Formula & System & Theory & Remark & Result \\
\hline
reaction Ru(chd)(CO)* → Ru(chd)* + CO* on Ru(10-11) & chd: 1,3-cyclohexadiene & RPBE//rev-vdW-DF2 & an adsorbate's ring lies on the surface, and has nearly left its metal; the barrier may be far too high, as the path may not begin at the reactant's lowest pose & barrier height from the adsorbed reactant to the transition state 0.36 eV \\
reaction Ni(CH2CHCH2)(Cp)* → Ni(Cp)* + CH2CHCH2* on Ni/Si-terminated NiSi(111) precovered with 2.6 H per nm² & 1.16 nm² cell & r2SCAN+rVV10//rev-vdW-DF2 & the same calculation in rev-vdW-DF2 missed its lab check on clean surfaces' barriers; the layer rearranges into a higher form than its reference, and a lower one may exist; the barrier may be too high, as the path starts above the reactants' lowest state & barrier height from the adsorbed reactant to the transition state 0.82 eV \\
decomposition of CH3CH(CH3)OH* into CH3CH(CH2)OH* and H* over Rh(111) with MeCp preadsorbed at 1.9 × 10¹⁴ cm⁻² & 1.57 nm² cell & optB88-vdW//rev-vdW-DF2 & the same calculation in rev-vdW-DF2 missed its lab check on clean surfaces' barriers & barrier height from the adsorbed reactant to the transition state 0.85 eV \\
*CH3C(CH2)CH3 → *CH3C(CH2)CH2 + *H on NiAl(100) (Al-terminated) & - & RPBE//rev-vdW-DF2 & - & barrier height from the adsorbed reactant to the transition state 1.18 eV; saddle-point energy with respect to the gaseous reactant 0.51 eV \\
reaction Ru(C6H6)(chd)* → Ru(chd)* + C6H6* on Al-terminated RuAl(100) precovered with 22.3 Ru per nm² & 1.61 nm² cell, chd: 1,3-cyclohexadiene & optB88-vdW//rev-vdW-DF2 & the same calculation in rev-vdW-DF2 missed its lab check on clean surfaces' barriers; the surface itself rearranges; an adsorbate's ring lies on the surface, and has nearly left its metal; it may split as it lands; the saddle has no imaginary mode on a rigid slab; the program warned about an electronic state; the search may have missed a lower arrangement of the layer; an earlier saddle may be higher & barrier height from the adsorbed reactant to the transition state 0.04 eV \\
the reaction CH3CH2I* → C2H5* + I* on Ir(111) precovered with 7.8 CO per nm² & 1.03 nm² cell & RPBE//rev-vdW-DF2 & the layer rearranges into a higher form than its reference, and a lower one may exist; the barrier may be too high, as the path starts above the reactants' lowest state; further bonds break past the saddle; the reactant is unbound in this method, so this means little & barrier height from the adsorbed reactant to the transition state 1.42 eV \\
bond-breaking step MoO2I2* → MoO2I* + I* on aluminum-precovered molybdenum (110), 14.3 Al nm⁻² & 1.12 nm² cell & RPBE//rev-vdW-DF2 & it may split as it lands & barrier height from the adsorbed reactant to the transition state 0.25 eV \\